{"formula": "Ni₆Ga₂Zn", "sg": "C2/m", "xc": "PET-OMat-S (machine-learned potential)", "remark": "without LO-TO splitting", "highest-frequency Γ mode without LO–TO splitting [cm^-1]": 252}
{"formula": "B2 CuTi", "xc": "PBEsol", "remark": "without LO-TO splitting", "highest-frequency Γ mode without LO–TO splitting [cm^-1]": 206}
{"formula": "PtAg₃", "sg": "Pm3̄m", "xc": "PBEsol", "remark": "without LO-TO splitting", "highest-frequency Γ mode without LO–TO splitting [cm^-1]": 188}
{"formula": "Cs2CaZn2S4", "sg": "C2/m", "xc": "PET-OMAD-S (machine-learned potential)", "remark": "without LO-TO splitting", "highest-frequency Γ mode without LO–TO splitting [cm^-1]": 319}